compound, space group, case, method, remark, result
MgP2, P43212, self-trapped hole, r2SCAN, no self-trapped carrier was found, self-trapping energy E_ST 0.00 eV
ZB GaAs, -, gallium-site tin next to arsenic-site tellurium, HSE06, shallow levels aren't counted, highest stable q 2 e; most negative stable charge state 0 e
(101) NaBC₄O₈ surface, Cmcm, "outermost layer 2 O, subsurface 2 O and 2 C, from the bulk band edges", HSE06, -, ionization energy 9.03 eV
PdTiO₄, I4₁md, titanium-site nickel, r2SCAN with HSE06 band edges, further charges may be stable, "ZPL (h⁺ capture at q = -1) 1.26 eV; lattice reorganization energy λ (h⁺ capture, initial q = -1) 0.32 eV; average vibrational quantum for hole capture by a center of charge -1 67 meV; lower limit of the Huang-Rhys parameter for hole capture at q = -1 4.8; classical barrier for nonradiative hole capture in charge state -1 0.68 eV; peak emission energy E_em for hole capture at charge -1 (if radiative) 0.94 eV"
4H-SiC, P6₃mc, "carbon-site rhenium, position 2a, x/a = 0, y/b = 0, z/c = 0.19", r2SCAN with HSE06 band edges, further charges may be stable, E(+2/+3) - E_VBM 0.41 eV; E_CBM - E(+2/+3) 2.73 eV; E(+1/+2) - E_VBM 0.90 eV; E_CBM - E(+1/+2) 2.24 eV; E(0/+1) - E_VBM 1.94 eV; E_CBM - E(0/+1) 1.20 eV
Sr3SbBO3, P63/mmc, "Sr vacancy, site 2b at 0 0 0.25, in the growth that favours it most", r2SCAN with HSE06 band edges, further charges may be stable, charge-state -1 formation energy (E_F at the VB maximum) 3.04 eV; charge-state -2 formation energy (E_F at the VB maximum) 3.85 eV
(010) BaSi₇N₁₀ surface, Pc, "outermost layer N, subsurface Ba, 2 Si and 2 N, from the bulk band edges", HSE06, -, ionization energy 5.51 eV
Heusler Ni2ZrIn, Fm-3m, "(100) surface, ending in half a plane of Ni over ZrIn", r2SCAN, -, surface energy 2.09 J/m^2
Ni0.75Co0.25Ta2O6, P42/mnm, random alloy, r2SCAN+U, -, E_f -2.80 eV atom⁻¹
beta-Si₃N₄, -, silicon-site lead, HSE06, further charges may be stable, E(-2/0) - E_VBM 3.27 eV; E_CBM - E(-2/0) 2.50 eV
(01-1) C₁₀H₁₂CdN₄O₄ surface, P-1, "outermost layer H, subsurface N, H, H, CNH (out of CONH), C, H, 2 C (out of C₃O), 2 H, C₃O, CON (out of CONH), H and N, from the bulk band edges", HSE06, -, ionization energy 5.82 eV
YSc₂N₃, P-3m1, nitrogen self-interstitial, r2SCAN with HSE06 band edges, further charges may be stable, zero-phonon line energy E_ZPL for capture of an electron by the defect with charge +2 0.54 eV; lattice relaxation energy for electron capture by the +2 charge state 0.48 eV; mean phonon energy E_ph for capture of an electron by the +2 charge state 108 meV; lower bound on the Huang–Rhys factor S for electron capture in charge state +2 4.4; classical energy barrier to non-radiative electron capture by the defect in charge state +2 0.00 eV